According to AM05, ordered WSe₁.₅S₀.₅ (Cm) (remark: doubtful: it includes the strain energy of another functional's geometry) has an energy of mixing from WS2 and WSe2 in the R3m structure of 1.252 meV/atom.